Calculated properties

nickel tin selenide Ni4SnSe8 in F-43m, tin-119 Mössbauer spectra; r2SCAN meta-GGA; isomer shift against CaSnO3 or SnO2 (Sn) 1.92 mm/s; quadrupole splitting (Sn) 0.04 mm/s; field gradient Vzz (Sn) -0.49 ×10²¹ V/m²; field gradient's asymmetry (Sn) 0.00
CaMg2Ag2Sn2 in R-3m, 119Sn Mössbauer spectrum; r2SCAN meta-GGA; isomer shift against CaSnO3 or SnO2 (Sn) 1.91 mm/s
Ba-Au-In-Sn compound BaAuInSn2 in I4mm, tin-119 Mössbauer spectra; r2SCAN meta-GGA; isomer shift against CaSnO3 or SnO2 (Sn) 2.31 mm/s; quadrupole splitting (Sn) 1.16 mm/s; field gradient Vzz (Sn) -13.8 ×10²¹ V/m²; field gradient's asymmetry (Sn) 0.32
barium tin bismuth arsenide Ba2SnBiAs in P2_1/m, tin-119 Mössbauer spectra; r2SCAN+rVV10; isomer shift against CaSnO3 or SnO2 (Sn) 2.29 mm/s; quadrupole splitting (Sn) 1.09 mm/s; field gradient Vzz (Sn) -12.6 ×10²¹ V/m²; field gradient's asymmetry (Sn) 0.51
Ba-Mg-Sn compound BaMgSn in Pnma, tin-119 Mössbauer spectra; r2SCAN meta-GGA; isomer shift against CaSnO3 or SnO2 (Sn) 1.83 mm/s; quadrupole splitting (Sn) -0.60 mm/s; field gradient Vzz (Sn) 6.41 ×10²¹ V/m²; field gradient's asymmetry (Sn) 0.90
Au-Zn-Sn compound Au8Zn2Sn in C2/m, tin-119 Mössbauer spectra; r2SCAN meta-GGA; isomer shift against CaSnO3 or SnO2 (Sn) 2.58 mm/s; quadrupole splitting (Sn) -1.43 mm/s; field gradient Vzz (Sn) 16.5 ×10²¹ V/m²; field gradient's asymmetry (Sn) 0.55
lanthanum iridium tin phosphide LaIr2SnP in P4/nmm, tin-119 Mössbauer spectra; r2SCAN meta-GGA; isomer shift against CaSnO3 or SnO2 (Sn) 1.62 mm/s; quadrupole splitting (Sn) 0.88 mm/s; field gradient Vzz (Sn) -10.7 ×10²¹ V/m²; field gradient's asymmetry (Sn) 0.00
niobium ruthenium tin boride Nb2Ru5SnB2 in P4/mbm, tin-119 Mössbauer spectra; r2SCAN meta-GGA; isomer shift against CaSnO3 or SnO2 (Sn) 1.25 mm/s; quadrupole splitting (Sn) -0.75 mm/s; field gradient Vzz (Sn) 9.00 ×10²¹ V/m²; field gradient's asymmetry (Sn) 0.00